{"compound": "CrFeIrPt", "space_group": "Pmm2", "system": "1 + 1 superlattice", "method": "PBEsol", "remark": "not the ground state; doubtful", "formation energy [eV/atom]": -0.2}
{"compound": "tetragonal ZrNi2Si2", "space_group": "No. 139", "method": "PBEsol", "formation energy [eV/atom]": -0.9}
{"compound": "orthorhombic ZrCrV4C2", "space_group": "No. 38", "system": "m/n superlattice, m = 1, n = 1", "method": "r2SCAN", "formation energy [eV/atom]": -0.2}
{"compound": "orthorhombic MoNi3Cu2Pd2", "space_group": "No. 25", "system": "m/n superlattice, m = 1, n = 1", "method": "PET-OMat-S (machine-learned potential)", "formation energy [eV/atom]": 0.1}
{"compound": "tetragonal ordered Sn0.5Si0.5O2", "space_group": "No. 119", "method": "LDA", "remark": "doubtful: it includes the strain energy of another functional's geometry", "formation energy [eV/atom]": -2.3}
{"compound": "NbIrNi4", "space_group": "F-43m", "method": "r2SCAN", "formation energy [eV/atom]": -0.3}
{"compound": "orthorhombic Ni4SnBiSb2", "space_group": "No. 25", "system": "m/n superlattice, m = 2, n = 2", "method": "PBEsol", "formation energy [eV/atom]": -0.1}
{"compound": "cubic TaRuCoAl", "space_group": "No. 216", "method": "SOGGA", "formation energy [eV/atom]": -0.5}